Relaxed structures from a DFT study of W on Si's site at the Si core of the 90° Shockley partial in SiC (F-43m)

They can include metastable forms and reference structures, such as a clean host or a free molecule. Learned potentials proposed many of the starting structures, and made any amorphous part.

The defect in the dipole's cell (C288Si287W, charge +2), relaxed in r2SCAN:
576
Lattice="15.0888 -15.1411 0.0158 16.9147 15.1411 -0.0209 0 0 12.3218" pbc="T T T"
Si 17.449 -12.278 0.011
C 12.053 -10.416 0.01
Si 13.835 -9.78 0.009
C 8.443 -7.886 0.016
C 13.823 -7.883 0.006
Si 15.61 -7.254 0.005
C 15.646 -5.363 0.005
C 20.928 -5.38 0.006
Si 6.602 -4.751 0.01
Si 22.702 -4.785 0.022
Si 17.437 -4.733 0.003
C 22.754 -2.901 0.024
C 27.845 -2.918 0.007
C 6.483 -2.822 0.002
C 12.206 -2.825 0.001
C 17.543 -2.844 0.001
Si 2.86 -2.191 0.011
Si 14.06 -2.194 0.002
C 2.612 -0.305 0.032
C 14.296 -0.312 0.004
Si 0.799 0.325 0.003
Si 5.981 0.424 0.019
C 16.279 2.213 -0.002
C 27.267 2.156 0.005
Si 18.084 2.843 -0.005
Si 29.041 2.826 -0.007
Si 12.829 2.902 0
C 18.154 4.734 0.001
C 23.549 4.68 0.028
C 12.866 4.763 0.005
Si 25.351 5.319 0.004
Si 14.631 5.379 0.003
Si 19.95 5.351 0.005
C 9.339 7.241 -0.003
C 14.636 7.254 0.006
C 19.966 7.253 0.002
Si 11.105 7.853 0.019
Si 16.4 7.887 0
Si 21.753 7.874 0.007
C 11.081 9.713 0.047
C 16.363 9.774 -0.004
C 21.73 9.789 -0.004
Si 12.827 10.354 0.006
Si 18.123 10.408 -0.007
C 18.028 12.298 -0.015
Si 14.468 12.906 -0.018
Si 10.923 0.505 0.129
Si 23.544 2.751 0.065
Si 24.524 -2.325 0.17
C 25.057 -0.501 0.606
Si 8.823 0.519 1.204
C 26.59 -0.495 1.316
C 13.051 -12.936 1.546
C 14.737 -10.405 1.548
C 20.027 -10.358 1.532
Si 16.503 -9.768 1.547
C 11.131 -7.889 1.547
C 16.491 -7.883 1.545
C 21.776 -7.88 1.538
Si 12.933 -7.259 1.548
Si 18.261 -7.247 1.544
C 12.968 -5.353 1.547
C 18.293 -5.368 1.543
Si 20.069 -4.752 1.546
Si 9.372 -4.713 1.521
Si 14.78 -4.731 1.546
C 20.152 -2.869 1.54
C 14.886 -2.837 1.549
C 9.448 -2.744 1.497
Si 16.708 -2.203 1.54
Si 11.409 -2.141 1.544
C 22.173 -0.383 1.489
C 16.939 -0.317 1.526
Si 18.767 0.312 1.498
Si 30.168 0.311 1.511
C 3.254 2.234 1.534
C 13.648 2.221 1.541
C 18.962 2.2 1.528
C 8.442 2.322 1.466
Si 20.797 2.802 1.534
Si 4.968 2.924 1.526
Si 15.431 2.853 1.541
Si 10.206 2.953 1.527
C 15.496 4.737 1.542
C 20.847 4.708 1.543
C 26.244 4.663 1.539
C 10.217 4.794 1.538
Si 6.694 5.409 1.509
Si 11.991 5.383 1.545
Si 17.276 5.368 1.541
C 22.667 7.249 1.55
C 17.291 7.259 1.541
Si 13.748 7.873 1.547
Si 19.069 7.888 1.541
C 13.713 9.748 1.549
C 19.041 9.787 1.535
Si 15.46 10.394 1.537
Si 20.815 10.425 1.54
C 15.369 12.28 1.524
Si 17.102 12.931 1.524
C 16.885 14.822 1.518
Si 14.809 -12.294 1.55
Si 11.131 -9.812 1.552
Si 7.543 -7.253 1.562
Si 23.547 -7.291 1.55
C 23.543 -5.446 1.559
C 7.551 -5.305 1.55
Si 25.292 -4.838 1.625
C 3.816 -2.813 1.557
Si 21.928 -2.273 1.554
Si 26.965 -2.331 1.555
Si 5.57 -2.127 1.606
C 11.751 -0.294 1.589
C 5.335 -0.248 1.611
Si 13.511 0.337 1.558
Si 3.457 0.355 1.566
Si 26.268 2.721 1.552
Si 22.653 5.32 1.568
C 11.988 7.242 1.557
C 25.264 -2.996 1.715
C 24.385 2.106 1.657
Si 23.921 0.229 1.87
C 9.095 -0.277 2.911
C 29.277 -0.337 3.011
Si 21.344 0.267 3.019
Si 27.399 0.262 2.963
Si 7.571 2.958 3.023
C 7.579 4.804 3.042
C 15.711 -12.925 3.089
Si 17.456 -12.28 3.095
C 12.05 -10.423 3.089
C 17.393 -10.399 3.087
Si 13.833 -9.784 3.087
Si 19.145 -9.752 3.083
C 8.443 -7.888 3.098
C 13.823 -7.887 3.086
C 19.131 -7.885 3.083
Si 15.609 -7.256 3.085
Si 20.895 -7.27 3.08
Si 10.239 -7.248 3.087
C 15.647 -5.366 3.084
C 20.904 -5.416 3.085
C 10.262 -5.309 3.079
Si 22.671 -4.845 3.092
Si 12.092 -4.711 3.09
Si 17.436 -4.734 3.083
Si 6.646 -4.647 3.099
C 22.677 -3.02 3.089
C 27.848 -2.905 3.102
C 12.181 -2.809 3.107
C 17.539 -2.847 3.081
C 6.645 -2.665 3.092
Si 2.853 -2.196 3.096
Si 14.047 -2.189 3.095
Si 19.332 -2.223 3.078
Si 8.593 -2.095 3.062
C 2.62 -0.306 3.088
C 14.297 -0.307 3.11
C 19.549 -0.335 3.057
Si 0.813 0.326 3.071
Si 16.112 0.327 3.085
Si 10.876 0.355 3.103
C 11.014 2.238 3.061
C 16.286 2.213 3.078
C 21.66 2.156 3.096
C 27.243 2.162 3.065
C 5.818 2.357 3.067
Si 18.09 2.841 3.073
Si 29.03 2.816 3.06
Si 12.795 2.859 3.078
C 12.846 4.735 3.084
C 18.16 4.735 3.078
C 23.546 4.679 3.129
Si 25.352 5.318 3.087
Si 9.342 5.404 3.075
Si 14.62 5.364 3.083
Si 19.957 5.355 3.083
C 14.629 7.244 3.085
C 9.338 7.252 3.082
C 19.977 7.264 3.08
Si 11.108 7.848 3.103
Si 16.395 7.881 3.081
Si 21.769 7.898 3.087
C 11.091 9.698 3.13
C 16.359 9.769 3.076
C 21.762 9.83 3.075
Si 12.826 10.357 3.095
Si 18.12 10.405 3.075
C 18.022 12.295 3.064
Si 14.462 12.915 3.056
Si 6.009 0.514 3.221
Si 23.533 2.752 3.186
Si 24.358 -2.349 3.267
C 23.845 -0.515 3.732
Si 8.102 0.523 4.262
C 22.307 -0.503 4.405
C 26.734 -0.382 4.548
C 13.036 -12.939 4.622
Si 14.803 -12.3 4.628
C 14.733 -10.409 4.628
C 20.027 -10.36 4.63
Si 11.149 -9.788 4.63
Si 16.5 -9.772 4.627
C 11.141 -7.876 4.625
C 16.488 -7.886 4.626
C 21.777 -7.879 4.621
Si 12.938 -7.253 4.625
Si 18.258 -7.252 4.623
Si 23.547 -7.281 4.638
Si 7.542 -7.24 4.638
C 12.974 -5.354 4.623
C 18.288 -5.375 4.624
C 23.545 -5.429 4.645
C 7.549 -5.301 4.633
Si 20.063 -4.765 4.623
Si 9.363 -4.673 4.629
Si 14.782 -4.731 4.625
C 20.138 -2.893 4.621
C 3.804 -2.832 4.623
C 14.893 -2.842 4.627
C 9.405 -2.74 4.628
Si 21.91 -2.329 4.612
Si 26.959 -2.274 4.632
Si 16.709 -2.203 4.622
Si 5.563 -2.142 4.636
C 16.941 -0.318 4.621
Si 3.411 0.341 4.647
Si 13.447 0.344 4.649
Si 18.747 0.316 4.603
Si 30.148 0.308 4.57
C 3.251 2.231 4.622
C 13.637 2.222 4.621
C 18.95 2.205 4.617
C 8.437 2.325 4.551
Si 15.427 2.849 4.617
Si 20.777 2.817 4.621
Si 26.338 2.802 4.637
Si 4.971 2.917 4.622
Si 10.196 2.908 4.6
C 15.493 4.735 4.621
C 20.84 4.719 4.627
C 26.279 4.709 4.622
C 10.215 4.768 4.609
Si 22.647 5.335 4.649
Si 6.696 5.407 4.595
Si 11.985 5.373 4.627
Si 17.276 5.365 4.619
C 11.987 7.235 4.638
C 17.289 7.255 4.62
C 22.664 7.258 4.63
Si 13.748 7.867 4.627
Si 19.068 7.884 4.62
C 13.716 9.74 4.628
C 19.036 9.78 4.613
Si 15.46 10.395 4.616
Si 20.809 10.419 4.615
C 15.368 12.285 4.602
Si 17.103 12.931 4.603
C 16.887 14.824 4.584
Si 25.301 -4.827 4.684
C 25.278 -2.976 4.74
Si 11.306 -2.153 4.657
C 5.16 -0.28 4.68
C 11.579 -0.271 4.697
C 24.557 2.14 4.741
Si 24.988 0.256 4.954
C 7.819 -0.285 5.96
Si 21.517 0.258 6.048
Si 8.312 -2.138 6.091
C 19.636 -0.338 6.102
C 29.36 -0.341 6.126
Si 27.565 0.261 6.081
C 21.691 2.157 6.138
C 5.872 2.259 6.144
Si 7.584 2.944 6.102
C 7.577 4.793 6.128
Si 9.344 5.392 6.148
C 18.027 12.298 6.145
Si 14.468 12.906 6.143
C 15.706 -12.926 6.17
Si 17.451 -12.28 6.171
C 12.054 -10.416 6.171
C 17.393 -10.396 6.168
Si 13.835 -9.78 6.17
Si 19.144 -9.738 6.162
C 8.443 -7.882 6.177
C 13.824 -7.884 6.167
C 19.136 -7.868 6.164
Si 15.609 -7.254 6.166
Si 20.906 -7.251 6.162
Si 10.241 -7.248 6.164
C 15.647 -5.363 6.166
C 20.928 -5.381 6.167
C 10.273 -5.33 6.151
Si 22.702 -4.786 6.183
Si 6.595 -4.7 6.171
Si 12.095 -4.719 6.162
Si 17.436 -4.733 6.164
C 22.755 -2.901 6.185
C 27.845 -2.918 6.168
C 6.522 -2.804 6.165
C 12.199 -2.826 6.162
C 17.543 -2.844 6.162
Si 2.865 -2.195 6.171
Si 14.044 -2.196 6.163
Si 19.343 -2.22 6.153
C 2.612 -0.308 6.191
C 14.295 -0.314 6.165
Si 0.803 0.324 6.164
Si 16.1 0.325 6.153
Si 6.043 0.369 6.175
C 16.279 2.212 6.159
C 27.267 2.156 6.166
C 11.072 2.346 6.153
Si 18.083 2.843 6.155
Si 23.544 2.752 6.226
Si 29.041 2.827 6.154
Si 12.828 2.902 6.16
C 18.154 4.733 6.162
C 23.549 4.681 6.189
C 12.867 4.764 6.166
Si 25.351 5.325 6.165
Si 14.631 5.379 6.164
Si 19.95 5.352 6.166
C 9.34 7.242 6.158
C 14.636 7.255 6.167
C 19.966 7.253 6.163
Si 11.105 7.853 6.18
Si 16.4 7.887 6.161
Si 21.753 7.883 6.167
C 11.082 9.714 6.208
C 16.363 9.774 6.157
C 21.73 9.789 6.157
Si 12.827 10.354 6.167
Si 18.123 10.407 6.153
Si 24.524 -2.325 6.331
Si 10.921 0.505 6.296
C 25.058 -0.501 6.767
Si 8.815 0.516 7.308
C 26.59 -0.495 7.477
C 9.411 -2.737 7.6
C 22.173 -0.382 7.65
C 8.448 2.322 7.625
C 13.051 -12.936 7.707
Si 14.809 -12.295 7.71
C 14.737 -10.406 7.709
C 20.029 -10.365 7.691
Si 11.131 -9.811 7.712
Si 16.503 -9.769 7.707
C 11.131 -7.889 7.706
C 16.491 -7.883 7.706
C 21.776 -7.881 7.699
Si 12.932 -7.258 7.708
Si 23.547 -7.291 7.711
Si 7.543 -7.239 7.718
Si 18.261 -7.248 7.704
C 12.968 -5.354 7.707
C 18.293 -5.368 7.704
C 23.543 -5.446 7.72
C 7.549 -5.297 7.707
Si 20.07 -4.752 7.706
Si 9.365 -4.669 7.663
Si 14.778 -4.731 7.706
C 20.152 -2.869 7.701
C 3.82 -2.813 7.715
C 14.886 -2.837 7.706
Si 21.928 -2.273 7.715
Si 26.965 -2.331 7.716
Si 16.707 -2.202 7.699
Si 5.596 -2.144 7.716
Si 11.349 -2.15 7.682
C 11.755 -0.299 7.749
C 16.939 -0.317 7.687
Si 3.466 0.35 7.72
Si 13.507 0.332 7.719
Si 18.767 0.312 7.659
Si 30.169 0.311 7.672
C 3.258 2.231 7.694
C 13.648 2.22 7.701
C 18.962 2.2 7.689
Si 26.268 2.722 7.712
Si 20.797 2.803 7.694
Si 4.976 2.911 7.671
Si 15.43 2.852 7.701
Si 10.203 2.954 7.683
C 15.496 4.737 7.703
C 20.847 4.709 7.704
C 26.244 4.664 7.699
C 10.22 4.796 7.699
Si 22.653 5.323 7.728
Si 6.694 5.409 7.667
Si 11.991 5.384 7.705
Si 17.276 5.368 7.702
C 11.989 7.243 7.718
C 17.291 7.259 7.702
C 22.667 7.252 7.71
Si 13.748 7.873 7.708
Si 19.069 7.888 7.701
C 13.714 9.748 7.71
C 19.04 9.787 7.697
Si 15.461 10.394 7.697
Si 20.815 10.427 7.693
C 15.369 12.28 7.685
Si 17.102 12.93 7.683
C 16.886 14.821 7.679
Si 25.292 -4.838 7.786
C 5.332 -0.258 7.77
C 24.385 2.106 7.817
C 25.264 -2.996 7.876
Si 23.921 0.23 8.03
C 9.087 -0.275 9.044
Si 8.581 -2.089 9.135
Si 27.399 0.262 9.124
C 15.712 -12.925 9.249
C 12.05 -10.424 9.249
C 17.393 -10.4 9.247
Si 13.833 -9.784 9.248
Si 19.145 -9.753 9.239
C 13.823 -7.887 9.246
C 19.131 -7.885 9.243
Si 15.609 -7.256 9.245
Si 20.895 -7.27 9.241
Si 10.238 -7.248 9.242
C 15.647 -5.366 9.245
C 20.904 -5.416 9.246
C 10.261 -5.307 9.225
Si 12.092 -4.712 9.245
Si 17.436 -4.734 9.243
Si 6.645 -4.649 9.247
C 12.179 -2.81 9.248
C 17.539 -2.847 9.24
C 6.641 -2.664 9.248
Si 2.852 -2.196 9.241
Si 14.047 -2.188 9.247
Si 19.332 -2.223 9.238
C 2.621 -0.306 9.246
C 19.549 -0.335 9.217
C 29.277 -0.337 9.172
Si 0.812 0.326 9.23
Si 16.114 0.327 9.245
Si 21.344 0.267 9.179
Si 10.872 0.356 9.245
C 11.014 2.238 9.22
C 16.287 2.213 9.239
C 27.243 2.162 9.225
C 5.822 2.355 9.229
Si 18.091 2.841 9.234
Si 29.03 2.816 9.221
Si 12.795 2.859 9.235
Si 7.576 2.963 9.166
C 12.846 4.735 9.244
C 18.16 4.735 9.239
C 7.579 4.806 9.204
Si 25.352 5.317 9.246
Si 9.345 5.405 9.234
Si 14.621 5.364 9.243
Si 19.957 5.355 9.243
C 14.629 7.244 9.246
C 9.338 7.253 9.244
C 19.977 7.264 9.241
Si 16.395 7.881 9.242
Si 21.769 7.898 9.244
C 16.359 9.769 9.238
C 21.762 9.83 9.236
Si 18.12 10.404 9.233
C 18.021 12.295 9.225
Si 14.462 12.916 9.217
Si 17.456 -12.28 9.25
C 8.443 -7.889 9.255
Si 22.671 -4.845 9.253
C 22.677 -3.02 9.25
C 27.848 -2.905 9.263
C 14.3 -0.307 9.271
C 21.66 2.156 9.257
Si 23.533 2.752 9.346
C 23.546 4.679 9.289
Si 11.108 7.849 9.263
C 11.091 9.699 9.291
Si 12.826 10.357 9.255
Si 24.358 -2.349 9.428
Si 5.983 0.511 9.359
C 23.845 -0.515 9.893
Si 8.096 0.546 10.355
C 22.307 -0.503 10.566
C 9.431 -2.744 10.729
Si 5.534 -2.13 10.75
C 26.734 -0.382 10.709
Si 30.147 0.308 10.731
C 8.439 2.324 10.711
C 16.887 14.824 10.744
C 13.036 -12.939 10.783
Si 14.803 -12.3 10.788
C 14.733 -10.409 10.789
C 20.026 -10.356 10.789
Si 11.149 -9.789 10.79
Si 16.5 -9.771 10.787
C 11.141 -7.876 10.783
C 16.488 -7.886 10.786
C 21.777 -7.878 10.782
Si 7.541 -7.257 10.794
Si 12.939 -7.254 10.785
Si 18.258 -7.252 10.783
Si 23.547 -7.281 10.799
C 12.973 -5.353 10.782
C 18.288 -5.374 10.784
C 23.545 -5.429 10.806
C 7.548 -5.312 10.789
Si 20.063 -4.765 10.784
Si 25.301 -4.827 10.845
Si 9.366 -4.722 10.775
Si 14.783 -4.731 10.784
C 20.138 -2.893 10.782
C 3.796 -2.832 10.782
C 14.893 -2.841 10.783
Si 21.91 -2.329 10.772
Si 26.959 -2.274 10.793
Si 16.71 -2.203 10.781
Si 11.369 -2.142 10.798
C 5.16 -0.275 10.839
C 16.942 -0.318 10.782
Si 3.397 0.345 10.805
Si 13.455 0.349 10.806
Si 18.748 0.316 10.764
C 3.249 2.233 10.781
C 13.637 2.224 10.781
C 18.95 2.205 10.778
Si 20.777 2.816 10.782
Si 26.338 2.801 10.798
Si 4.965 2.928 10.774
Si 10.201 2.91 10.757
Si 15.429 2.85 10.778
C 15.493 4.735 10.782
C 20.839 4.719 10.788
C 26.279 4.708 10.782
C 10.215 4.767 10.77
Si 22.646 5.331 10.809
Si 6.696 5.408 10.754
Si 11.986 5.373 10.786
Si 17.276 5.365 10.78
C 11.987 7.235 10.799
C 17.29 7.256 10.781
C 22.663 7.255 10.791
Si 13.748 7.867 10.788
Si 19.068 7.883 10.78
C 13.716 9.74 10.789
C 19.037 9.78 10.775
Si 15.46 10.395 10.777
Si 20.808 10.416 10.77
C 15.368 12.285 10.763
Si 17.103 12.932 10.762
C 25.278 -2.976 10.901
C 11.577 -0.267 10.851
C 24.557 2.14 10.902
Si 24.988 0.256 11.115
C 7.775 -0.228 12.116
Si 21.517 0.258 12.209
Si 27.565 0.261 12.242
C 15.705 -12.925 12.331
C 17.392 -10.394 12.328
Si 19.143 -9.735 12.323
C 19.136 -7.866 12.324
Si 10.244 -7.259 12.325
Si 20.906 -7.25 12.323
C 10.274 -5.33 12.312
Si 12.103 -4.723 12.323
Si 19.343 -2.22 12.314
W 8.331 -2.098 12.259
C 19.637 -0.338 12.264
C 29.36 -0.34 12.287
Si 16.103 0.326 12.313
C 21.691 2.157 12.299
C 5.857 2.282 12.306
C 11.068 2.343 12.315
Si 7.582 2.945 12.262
C 7.577 4.791 12.289
Si 9.344 5.391 12.308
